Simulation summary

crystal	space group	system	theory	computed electronic band gap [eV]
orthorhombic Ni8ZnSi2(001) slab	Immm, #71	15.8 Å thick layer	DFT (LDA)	0.0
trigonal PtTiAl3	P3m1, #156	-	DFT-PBEsol	0.0
orthorhombic ScHI2	Cmcm, #63	-	HSE06+D3	2.9
trigonal RhMn3Se8	P-3m1, #164	-	PBEsol+DMFT	0.0